Simulation summary

A Zn atom (neighbours O at 1.89, 1.92, 2.05 and 2.08 Å; nearest metal In at 2.92 Å; 2.36 Å from the defect) at interstitial H (charge +1; as a hydroxyl; nearest metals Zn at 2.4 Å, In at 2.5 Å, In at 2.7 Å, In at 2.7 Å and Zn at 3.6 Å) in amorphous InGaZnO4 of low density (5.24 g/cm³) was studied in HSE06 on r2SCAN geometries (remark: such values missed their lab check; a learned potential made the glass), where its zinc-67 quadrupolar coupling C_Q equals 21.7 MHz and its quadrupolar asymmetry parameter ηQ equals 0.88.